Computed values

gaseous GaH(OH2)⁺, doublet, cation of: aquahydridogallium by ωB97X-D3(BJ) → Ga Hirshfeld charge 0.68 e, q_Hirshfeld(terminal H on central Ga) -0.02 e, Hirshfeld charge on the aqua ligand 0.34 e, Hirshfeld spin population on the Ga atom 0.74, unpaired spin population on the terminal H of the central Ga from Hirshfeld analysis 0.22, Hirshfeld spin population on the aqua ligand 0.05
gaseous GaMe2(CH2tBu)⁺, doublet, cation of: dimethyl(neopentyl)gallium by ωB97X-D3(BJ) → Ga Hirshfeld charge 0.62 e, Hirshfeld charge q(CH3) of each methyl ligand -0.02 e, Hirshfeld charge on the neopentyl ligand 0.41 e, Hirshfeld spin population on the Ga atom 0.15, Hirshfeld spin population per CH3 ligand 0.05, Hirshfeld spin population on the neopentyl ligand 0.74
gaseous Ga(Me-amd), name: (N,N'-dimethylacetamidinato)gallium by ωB97X-D3(BJ) → Ga Hirshfeld charge 0.18 e, Hirshfeld charge on the N,N'-dimethylacetamidinato ligand -0.18 e
gaseous GaMeI2⁺, doublet, cation of: diiodo(methyl)gallium by ωB97X-D3(BJ) → Ga Hirshfeld charge 0.54 e, Hirshfeld charge of the methyl ligand 0.05 e, Hirshfeld partial charge on each iodine atom 0.20 e, Hirshfeld spin population on the Ga atom 0.01, Hirshfeld-partitioned spin population of the methyl fragment 0.00, Hirshfeld spin density on each iodine atom 0.50
gaseous Ga(PH3), name: (phosphine)gallium by ωB97X-D3(BJ) → Ga Hirshfeld charge -0.09 e, phosphine Hirshfeld charge 0.09 e, Hirshfeld spin population on the Ga atom 0.80, Hirshfeld spin population on the PH₃ ligand 0.20
gaseous Ga(NMe2)3⁻, doublet, anion of: tris(dimethylamido)gallium by ωB97X-D3(BJ) → Ga Hirshfeld charge 0.22 e, sum of Hirshfeld atomic charges within each NMe2 ligand -0.41 e, Hirshfeld spin population on the Ga atom 0.62, Hirshfeld spin population on each NMe2 ligand 0.13
gaseous GaCl(PH3)⁻, doublet, anion of: chloro(phosphine)gallium by ωB97X-D3(BJ) → Ga Hirshfeld charge -0.45 e, Cl Hirshfeld charge -0.48 e, phosphine Hirshfeld charge -0.07 e, Hirshfeld spin population on the Ga atom 0.85, Hirshfeld spin population on the Cl atom 0.05, Hirshfeld spin population on the PH₃ ligand 0.10
gaseous GaI2⁻, singlet, anion of: gallium diiodide by ωB97X-D3(BJ) → Ga Hirshfeld charge -0.05 e, Hirshfeld partial charge on each iodine atom -0.47 e
gaseous GaHEt2⁺, doublet, cation of: diethylhydridogallium by ωB97X-D3(BJ) → Ga Hirshfeld charge 0.65 e, q_Hirshfeld(terminal H on central Ga) -0.05 e, least positive Hirshfeld charge on one ethyl ligand 0.06 e, most positive Hirshfeld charge on one ethyl ligand 0.34 e, Hirshfeld spin population on the Ga atom 0.17, unpaired spin population on the terminal H of the central Ga from Hirshfeld analysis 0.03
gaseous Ga(tBu)⁺, doublet, cation of: (tert-butyl)gallium by ωB97X-D3(BJ) → Ga Hirshfeld charge 0.63 e, q_Hirshfeld(tBu) 0.37 e, Hirshfeld spin population on the Ga atom 0.32, Hirshfeld spin population on the tert-butyl ligand 0.69
gaseous Ga(MeCp)Me, name: methyl(methylcyclopentadienyl)gallium by ωB97X-D3(BJ) → Ga Hirshfeld charge 0.28 e, Hirshfeld charge of the methylcyclopentadienyl group -0.15 e, Hirshfeld charge of the methyl ligand -0.13 e, Hirshfeld spin population on the Ga atom 0.60, MeCp spin population (Hirshfeld) 0.15, Hirshfeld-partitioned spin population of the methyl fragment 0.25
gaseous GaH(OH)⁺, singlet, cation of: hydrido(hydroxo)gallium by ωB97X-D3(BJ) → Ga Hirshfeld charge 1.02 e, q_Hirshfeld(terminal H on central Ga) 0.04 e, Hirshfeld partial charge of the OH fragment -0.06 e